Calculated properties

BiSnSbS$_4$ (R3m), atomically thin sheet, 2 layers by rev-vdW-DF2 -> mean nearest-neighbour distance 2.786 Å, vertical distance between the top and bottom atoms 22.67 Å, average spacing between adjacent layers 12.66 Å
ordered CoGe$_{0.5}$Si$_{0.5}$(001) slab (P2$_1$), 13.7 Å film by GGA-PBE -> mean nearest-neighbour distance 2.315 Å, separation of the film's two opposite outermost atomic planes 12.98 Å, closest atom–atom distance 2.225 Å
CsFe2SiAs (I4mm), (100) surface, 3.7 Å film by GGA-PBEsol -> mean nearest-neighbour distance 2.521 Å, separation of the film's two opposite outermost atomic planes 3.243 Å, closest atom–atom distance 2.218 Å
CuMg(110) slab (P4mm), 8.8 Å film by GGA-PBEsol -> mean nearest-neighbour distance 2.543 Å, separation of the film's two opposite outermost atomic planes 7.163 Å, closest atom–atom distance 2.378 Å
Ti3Cr2N5 (C2/m), (100) surface, 4.2 Å film by GGA-PBEsol -> mean nearest-neighbour distance 1.859 Å, separation of the film's two opposite outermost atomic planes 3.260 Å, closest atom–atom distance 1.760 Å
HfSnO4 (P21/m), (100) surface, 11.3 Å film by r²SCAN -> mean nearest-neighbour distance 1.985 Å, separation of the film's two opposite outermost atomic planes 12.56 Å, closest atom–atom distance 1.870 Å
Sr$_2$K$_5$As$_3$(100) slab (I4/mmm), 5.4 Å film by GGA-PBEsol -> mean nearest-neighbour distance 3.184 Å, separation of the film's two opposite outermost atomic planes 8.538 Å, closest atom–atom distance 3.035 Å
NiCoSi$_4$(101) slab (P4/mmm), 9.2 Å film by GGA-PBEsol -> mean nearest-neighbour distance 2.289 Å, separation of the film's two opposite outermost atomic planes 7.620 Å, closest atom–atom distance 2.262 Å